Q: What does r2SCAN give for Sc4Ti9C11 (space group C2/m)?
A: The formation energy is -0.86 eV per atom.

Task: estimate the r2SCAN result for HfTiCN (space group P4/nmm).
Answer: formation energy -1.45 eV per atom

Task: estimate the r2SCAN result for Ca2TaN3 (space group Cmc21).
Answer: formation energy -1.48 eV per atom

Task: estimate the r2SCAN result for Zn<sub>3</sub>Sn(CN<sub>2</sub>)<sub>4</sub> (space group C2).
Answer: formation energy -0.01 eV per atom

Q: What does r²SCAN+rVV10 give for RbYSn2O6 (space group P21/c)?
A: The formation energy is -2.39 eV per atom.

Q: What does r²SCAN+rVV10 give for Tl<sub>4</sub>SiCS<sub>6</sub> (space group P-1)?
A: The formation energy is -0.40 eV per atom.

Q: What does r²SCAN+rVV10 give for Sr7PbS8 (space group Fm-3m)?
A: The formation energy is -2.26 eV per atom.

Q: What does r²SCAN+U give for AlTi14NbO32 (space group I-4m2) (no spin)?
A: The formation energy is -3.28 eV per atom.

Task: estimate the HSE06 result for La<sub>2</sub>GeTe (space group R-3m).
Answer: formation energy -1.48 eV per atom

Task: estimate the r2SCAN result for NiSi<sub>4</sub>B<sub>28</sub>As<sub>30</sub> (space group Cm).
Answer: formation energy -0.07 eV per atom

Task: estimate the r²SCAN+D4 result for Ti<sub>7</sub>S<sub>6</sub> (space group P6<sub>3</sub>/mmc).
Answer: formation energy -1.35 eV per atom

Q: What does r²SCAN+rVV10 give for SnGe4Si3 (space group Amm2)?
A: The formation energy is 0.06 eV per atom.

Q: What does r²SCAN+rVV10 give for CeNi3 (space group P63/mmc)?
A: The formation energy is -0.24 eV per atom.

Task: estimate the r²SCAN+rVV10 result for TaNbO<sub>5</sub> (space group P-1).
Answer: formation energy -3.03 eV per atom

Task: estimate the r2SCAN result for BaHf<sub>12</sub>P<sub>15</sub> (space group P-62m).
Answer: formation energy -1.24 eV per atom

Q: What does r2SCAN give for CaCoSi (space group P4/nmm)?
A: The formation energy is -0.48 eV per atom.

Q: What does r2SCAN give for Sc<sub>3</sub>Zr<sub>6</sub>Hg<sub>4</sub>B<sub>16</sub> (space group P3m1)?
A: The formation energy is -0.87 eV per atom.

Q: What does r2SCAN give for Rb<sub>2</sub>Ti<sub>6</sub>O<sub>6</sub>N<sub>3</sub> (space group P-31m)?
A: The formation energy is -2.52 eV per atom.

Q: What does r2SCAN give for Pt3Ag2 (space group Cmcm)?
A: The formation energy is -0.03 eV per atom.

Task: estimate the HSE06 result for BaCa<sub>7</sub>Mn<sub>15</sub>BeP<sub>16</sub> (space group P3m1).
Answer: formation energy -0.95 eV per atom

Q: What does r2SCAN give for Ba<sub>13</sub>W<sub>10</sub>O<sub>39</sub> (space group R-3m)?
A: The formation energy is -2.80 eV per atom.

Q: What does HSE06+D3 give for tetragonal AgI?
A: The formation energy is -0.28 eV per atom.
As measured, AgI (hexagonal, P63mc) has a formation enthalpy of -62 kJ/mol (298 K).

Q: What does r²SCAN+rVV10 give for MgInSbTe (space group P4<sub>2</sub>/m)?
A: The formation energy is -0.52 eV per atom.

Q: What does r2SCAN give for Rh<sub>2</sub>AlSn (space group P4/mmm)?
A: The formation energy is -0.68 eV per atom.